Computed values

LiNbFe2P2 (space group P4/nmm, no. 129) by DFT-r2SCAN → net spin moment 0.00 μ_B/atom
Bi2SbSe5 (space group P2/c, no. 13) by r2SCAN+rVV10 → volume per atom 28.5 Å^3/atom